crystal  space group  system  theory  remark  average electronic part of the relative permittivity  static refractive index n(0) averaged over directions  measured
RbSnInBr₄Cl₂  C2  -1.6% isotropic strain within the (001) plane  DFT-PBEsol  -  3.411  1.847  -
LiVSe3  Cm  -  DFT (r2SCAN)  doubtful  6.995  2.645  -
CaAl₂Te₄  P4/nbm  -1% isotropic strain within the (001) plane  r2SCAN+D4  -  7.079  2.660  -
CdGa₄P₄Se  R3m  -  DFT-PBEsol  doubtful  10.39  3.223  -
Cs2Rb2K3NaS4  Fmm2  -  DFT-PBEsol  -  3.680  1.918  -
clinopyroxene MgGeO₃  -  -  DFT (r2SCAN)  -  3.167  1.780  MgGeO3 (phase not stated): refractive index = 1.755 (at 589 nm, middle principal value)
GaSnO3  P-31m  -  HLE16  -  3.562  1.887  -
SrAuO₂  C2/m  -  r2SCAN+D4  -  5.833  2.415  -
CdSb₂  Pna2₁  -  DFT-PBEsol  doubtful  14.59  3.820  -
BeSnPAs  I212121  -  DFT-PBEsol  doubtful  12.44  3.527  -
SrCaCdTeO6  Cm  -  r2SCAN+D3(BJ)-ATM  -  3.827  1.956  -
Hg3Al3S3I2Br  P31m  -  DFT (r2SCAN)  -  4.946  2.224  -
InAl₃PAs₃  Pmm2  uniaxial [010] strain of -3%  DFT-PBEsol  doubtful  10.10  3.178  -
K₃NaCl₄  Cmmm  -  DFT (LDA)  -  2.454  1.566  -
Ra2AsI  R-3m  -2% uniaxial strain along [11-20]  DFT-PBEsol  doubtful  6.366  2.523  -
Zn₄InGaO₇  P6₃/mmc  -3.6% isotropic strain within the (112̄0) plane  r2SCAN+D3(BJ)  -  4.114  2.028  -